Calculated properties

orthorhombic Ca3Pt2Sb3 (Cmcm, orthorhombic); r²SCAN; volume-normalised absorption cross-section of a small spherical particle in water over 400–700 nm: 14 μm²/μm³; volume-normalised absorption cross-section of a small spherical particle in water over 700–1350 nm: 5.9 μm²/μm³
orthorhombic Ca2AgGeSi2 (Fmmm, orthorhombic); r²SCAN; volume-normalised absorption cross-section of a small spherical particle in water over 400–700 nm: 10 μm²/μm³; volume-normalised absorption cross-section of a small spherical particle in water over 700–1350 nm: 5.1 μm²/μm³
monoclinic Hf4PTe5 (C2/m, monoclinic); r2SCAN+rVV10; volume-normalised absorption cross-section of a small spherical particle in water over 400–700 nm: 16 μm²/μm³; volume-normalised absorption cross-section of a small spherical particle in water over 700–1350 nm: 4.5 μm²/μm³
triclinic Cu5Au4 (P-1, triclinic); r²SCAN; volume-normalised absorption cross-section of a small spherical particle in water over 400–700 nm: 29 μm²/μm³; volume-normalised absorption cross-section of a small spherical particle in water over 700–1350 nm: 1.8 μm²/μm³